First-principles data

Calculations on YAgMgCa [F-43m, no. 216] with PET-OMat-S (machine-learned potential) yield a ΔEf of -0.15 eV/atom. Calculations on PbMgSeS [P1, no. 1] with r2SCAN+rVV10 (remark: doubtful) yield an average electron effective mass of 0.53 m0. With r2SCAN meta-GGA, we obtain for CuCa2Si [Amm2, no. 38] a ρ(300 K) of 28.8 μΩ-cm. With LDA+U, we obtain for CuSr2O2Se [P4/mmm, no. 123] a D(E) averaged from about 0.4 eV below to about 0.4 eV above EF of 0.332 states/eV per atom. With DFT-LDA, we obtain for Nb2TaTi [Pmmm, no. 47] a ΔEf of 0.02 eV/atom. Calculations on Rh2Pt5Ni [I4/mmm, no. 139] with MACE-MPA-0 (machine-learned potential) yield a G_Hill of 87.30 GPa, a polycrystalline Young's modulus (Hill) of 234.4 GPa, an ω_max(Γ) of the simulation cell of 219.2 cm⁻¹, a ΔH_mix relative to Ni3Rh (Pm-3m) and Pt3Rh (Pm-3m) of -24.31 meV atom⁻¹, a Poisson's ratio (Voigt–Reuss–Hill average) of 0.342 and an aggregate compressional wave velocity VP of 4.577 km s⁻¹. With PET-OMat-S (machine-learned potential), we obtain for IrRuZrSc [F-43m, no. 216] a mean atomic volume of 17.2 Å^3/atom. Calculations on In4P2AsSb [P3m1, no. 156] (-3% biaxial strain in the (0001) plane, other dimensions held) with PET-OMAD-S (machine-learned potential) yield a lowest Γ-point phonon frequency excluding acoustic modes (imaginary reported as negative) of 26.05 cm⁻¹. Calculations on AlNi2Ge [P4/mmm, no. 123] with HISS yield a mean atomic volume of 11.7 Å^3/atom. With DFT (PBEsol), we obtain for Si (elemental silicon) [C2/m, no. 12] (at 1 GPa) a lowest Γ-point phonon frequency excluding acoustic modes (imaginary reported as negative) of 64.75 cm⁻¹, a mean κ_lat (T = 300 K) of 46.26 W/m-K and an isotopically pure lattice thermal conductivity κ_pure at 300 K, averaged over x, y and z of 47.62 W/m-K. When Si (diamond, Fd-3m) at ambient pressure is measured, the thermal conductivity is 1.5 W/(cm K). Calculations on ZrHfS4 [P-3m1, no. 164] (+2.25% biaxial strain in the (0001) plane) with DFT-LDA yield a strain energy per atom of 10.32 meV atom⁻¹ and an average in-plane stress (tensile positive) of 3.595 GPa. With r2SCAN meta-GGA, we obtain for Ag4S3O3 [P1, no. 1] a calculated bandgap of 0.27 eV. With r2SCAN meta-GGA, we obtain for marcasite-type ruthenium diarsenide (+3% uniaxial strain along [001]) a strain energy per atom of 9.876 meV atom⁻¹ and a uniaxial stress (tension positive) of 6.168 GPa. Calculations on HfGeS2 [R-3m, no. 166] with PET-OMat-S (machine-learned potential) yield a ΔEf of -0.93 eV/atom. Calculations on ferroelectric sodium nitrite (at 10 GPa) with PBEsol+D3 yield a lowest Γ-point phonon frequency excluding acoustic modes (imaginary reported as negative) of 176.3 cm⁻¹. With SevenNet-0+D3(BJ) (machine-learned potential), we obtain for SnZn2SiO6 [R3, no. 146] (remark: without LO-TO splitting) a maximum zone-center phonon frequency (no LO-TO splitting) of 675 cm⁻¹.